First-principles data

formula	space group	functional	enthalpy of formation [eV/atom]
Ca3Pd2Zn2	Pbcm	r2SCAN meta-GGA	-0.58